DFT results

crystal	symmetry	system	method	remark	result
HfSiO4	I41/amd	F on O's site next to Ti on Hf's site, charge +1, atom: Hf with 7 O at 2.04 to 2.33 Å and 1 F at 2.22 Å, 2.2 Å from the defect	HSE06 ΔSCF on r2SCAN geometries	such values missed their lab check, which had only other elements; the frozen core may make Hf's shifts 10 to 20% too large	core-level Hf 4f binding-energy shift (relative to the perfect crystal) 0.56 eV
non-crystalline Hf0.5Zr0.5O2 layer over a non-crystalline SiO2 underlayer	-	Hf atom (bonded to 6 O at 1.97 to 2.17 Å; 4.0 Å from the defect's centre; 3.3 Å into the amorphous Hf0.5Zr0.5O2 from the interface) at interstitial H (charge -1; 3.0 Å into the amorphous Hf0.5Zr0.5O2 from the interface) in a stack	r2SCAN ΔSCF on HSE06 geometries	atoms' shifts narrowly missed their lab check; one small model of the interface; the frozen core made Hf's shifts 21% too large in test molecules	core-level Hf 4f binding-energy shift (relative to the same atom without the defect) -0.11 eV
baddeleyite-type HfO2	-	N dopant on an O site adjacent to Cu in an interstitial position, charge +2, on the O site with 3 Hf at 2.04 to 2.14 Å, atom: Hf with 6 O at 2.04 to 2.22 Å, 1 N at 2.16 Å and 1 Cu at 2.56 Å, 2.2 Å from the defect	PBEsol ΔSCF on r2SCAN geometries	such values missed their lab check, which had only other elements; the frozen core may make Hf's shifts 10 to 20% too large	core-level Hf 4f binding-energy shift (relative to the perfect crystal) 0.10 eV
non-crystalline HfO2 layer over a non-crystalline InGa3Zn2O8 underlayer	-	Hf atom (bonded to 6 O at 2.00 to 2.25 Å; 2.6 Å from the defect's centre; 0.1 Å into the amorphous HfO2 from the interface) at an O vacancy (charge +2; 2.0 Å into the amorphous HfO2 from the interface) in a stack	PBEsol ΔSCF on HSE06 geometries	atoms' shifts narrowly missed their lab check; one small model of the interface; the frozen core made Hf's shifts 21% too large in test molecules	core-level Hf 4f binding-energy shift (relative to the mean line inside the amorphous HfO2 without the defect) 0.44 eV; initial-state part of the Hf 4f shift (relative to the mean line inside the amorphous HfO2 without the defect) 0.45 eV; final-state (screening) part of the Hf 4f shift (relative to the mean line inside the amorphous HfO2 without the defect) -0.01 eV
amorphous HfO2 on monolayer WS2	-	Hf atom (bonded to 5 O at 1.97 to 2.11 Å; 3.2 Å from the defect's centre; 2.1 Å into the amorphous HfO2 from the interface) at an O dangling bond (backed by one Hf) (charge +1; 2.5 Å into the amorphous HfO2 from the interface) in a stack	PBEsol ΔSCF on HSE06+D3(BJ) geometries	atoms' shifts narrowly missed their lab check; one small model of the interface; atoms move off their sites; the frozen core made Hf's shifts 21% too large in test molecules	core-level Hf 4f binding-energy shift (relative to the same atom without the defect) 0.06 eV; initial-state part of the Hf 4f shift (relative to the same atom without the defect) 0.08 eV; final-state (screening) part of the Hf 4f shift (relative to the same atom without the defect) -0.02 eV
α-Al2O3	-	Ga dopant on an Al site adjacent to a Hf dopant on an Al site, charge -1, atom: Hf with 6 O at 2.03 to 2.17 Å and 1 Ga at 2.52 Å, part of the defect	HSE06 ΔSCF on r2SCAN geometries	such values missed their lab check, which had only other elements; the frozen core may make Hf's shifts 10 to 20% too large	core-level Hf 4f binding-energy shift (relative to Hf on Al's site at charge +1) -3.03 eV
amorphous HfO2 on amorphous In2O3	-	Hf atom (bonded to 5 O at 2.00 to 2.13 Å and 1 F at 2.35 Å; bonded to the added F; 3.3 Å into the amorphous HfO2 from the interface) at an O vacancy with added F (charge +1; 2.3 Å into the amorphous HfO2 from the interface) in a stack	r2SCAN ΔSCF on HSE06 geometries	atoms' shifts narrowly missed their lab check; one small model of the interface; the frozen core made Hf's shifts 21% too large in test molecules	core-level Hf 4f binding-energy shift (relative to the same atom without the defect) 0.32 eV
wurtzite AlN	-	Hf dopant on an Al site adjacent to a Mg dopant on an Al site, charge 0, atom: Hf with 5 N at 1.98 to 2.92 Å, part of the defect	PBEsol ΔSCF on r2SCAN geometries	such values missed their lab check, which had only other elements; the frozen core may make Hf's shifts 10 to 20% too large	core-level Hf 4f binding-energy shift (relative to Hf on Al's site at charge +1) -0.64 eV
monoclinic HfO2(010) sandwiched between Pt(111) electrodes	-	Hf atom (bonded to 5 O at 1.98 to 2.24 Å and 2 Pt at 3.03 to 3.06 Å; 3.6 Å from the defect's centre; 3.0 Å into the monoclinic HfO2(010) from the electrode's outer plane) at C on O's site (1.3 Å outside the electrode's outer plane) in a stack	r2SCAN ΔSCF	atoms' shifts narrowly missed their lab check; one small model of the interface; atoms move off their sites; the shift's zero is unsure by a few tenths of an eV; the frozen core made Hf's shifts 21% too large in test molecules	core-level Hf 4f binding-energy shift (relative to the mean line 3 to 5.5 Å from the metal in the monoclinic HfO2(010) without the defect) -0.15 eV
non-crystalline HfO2 layer over a non-crystalline Al2O3 underlayer	-	Hf atom (bonded to 6 O at 1.92 to 2.23 Å; 3.0 Å from the defect's centre; 5.9 Å into the amorphous HfO2 from the other interface) at interstitial H (charge +1; 4.7 Å into the amorphous HfO2 from the interface) in a stack	r2SCAN ΔSCF on HSE06 geometries	atoms' shifts narrowly missed their lab check; one small model of the interface; the frozen core made Hf's shifts 21% too large in test molecules	core-level Hf 4f binding-energy shift (relative to the same atom without the defect) 0.15 eV
HfO2-on-silicon system with (001) substrate orientation	-	Hf atom (bonded to 7 O at 2.06 to 2.23 Å; bonded to the added O; 2.3 Å into the amorphous HfO2 from the interface) at a Si dangling bond (backed by three Si) with added O (charge -1; 0.1 Å into the amorphous HfO2 from the interface) in a stack	HSE06 ΔSCF	atoms' shifts narrowly missed their lab check; one small model of the interface; the frozen core made Hf's shifts 21% too large in test molecules	core-level Hf 4f binding-energy shift (relative to the mean line inside the amorphous HfO2 without the defect) -0.42 eV
amorphous HfO2 between TaN(001) electrodes with 4.8 more O per nm²	-	Hf atom (bonded to 6 O at 1.98 to 2.28 Å; bonded to the added O; 3.0 Å into the amorphous HfO2 from the electrode's outer plane) at interstitial O (1.9 Å into the amorphous HfO2 from the electrode's outer plane) in a stack	LAK ΔSCF on r2SCAN geometries	atoms' shifts narrowly missed their lab check; one small model of the interface; the stack has a lower, rebuilt form; includes a wider rearrangement of the stack; without the defect, a final state screened by an electron from the metal, up to 1 eV under the poorly screened one; a final state screened by an electron from the metal, up to 1 eV under the poorly screened one; the frozen core made Hf's shifts 21% too large in test molecules	core-level Hf 4f binding-energy shift (relative to the same atom without the defect) -0.08 eV
film of Hf0.5Zr0.5O2 on SiO2-covered Si(001)	-	Hf atom (bonded to 1 H at 1.86 Å and 6 O at 2.00 to 2.52 Å; bonded to the added H; 0.9 Å into the amorphous SiO2 from the SiO2/Hf0.5Zr0.5O2 interface nearest the channel's lower face) at interstitial H (charge -1; 1.8 Å into the amorphous SiO2 from the SiO2/Hf0.5Zr0.5O2 interface nearest the channel's lower face) in a stack	HSE06 ΔSCF	atoms' shifts narrowly missed their lab check; one small model of the interface; without the defect, a final state kept from drawing electrons into an empty level; a final state kept from drawing electrons into an empty level; the frozen core made Hf's shifts 21% too large in test molecules	core-level Hf 4f binding-energy shift (relative to the same atom without the defect) -1.17 eV
amorphous HfO2 on monolayer MoS2	-	Hf atom (bonded to 7 O at 2.06 to 2.27 Å; 3.0 Å from the defect's centre; 2.9 Å into the amorphous HfO2 from the interface) at interstitial H (charge +1; 5.4 Å into the amorphous HfO2 from the interface) in a stack	r2SCAN ΔSCF on HSE06+D3(BJ) geometries	atoms' shifts narrowly missed their lab check; one small model of the interface; the frozen core made Hf's shifts 21% too large in test molecules	core-level Hf 4f binding-energy shift (relative to the mean line inside the amorphous HfO2 without the defect) 0.11 eV
HfO2/SiO2 gate stack on Si0.75Ge0.25(001) biaxially strained to Si	-	Hf atom (bonded to 5 O at 1.96 to 2.18 Å; 0.7 Å into the amorphous SiO2 from the SiO2/HfO2 interface nearest the channel's upper face) in a stack	r2SCAN ΔSCF on HSE06 geometries	atoms' shifts narrowly missed their lab check; one small model of the interface; the alloy is an ordered stand-in; a final state kept from drawing electrons into an empty level; the frozen core made Hf's shifts 21% too large in test molecules; includes this model's interface dipole	core-level Hf 4f binding-energy shift (relative to the mean line inside the amorphous HfO2) 0.66 eV
amorphous HfO2 on single-layer WSe2	-	Hf atom (bonded to 4 O at 1.94 to 2.01 Å and 1 Se at 3.15 Å; 4.6 Å from the defect's centre; 1.4 Å into the amorphous HfO2 from the interface) at an O vacancy with added H (charge +3; 0.9 Å into the amorphous HfO2 from the interface) in a stack	HSE06 ΔSCF on HSE06+D3(BJ) geometries	atoms' shifts narrowly missed their lab check; one small model of the interface; includes a wider rearrangement of the stack; an unsure alignment; atoms move off their sites; the passivant doesn't stay bonded at the defect; the frozen core made Hf's shifts 21% too large in test molecules	core-level Hf 4f binding-energy shift (relative to the mean line inside the amorphous HfO2 without the defect) 0.40 eV